Calculated properties

At the DFT-r2SCAN level, CoMn3Ge (space group P213, cubic) shows a shear modulus of 67 GPa and a tensile modulus of 169 GPa.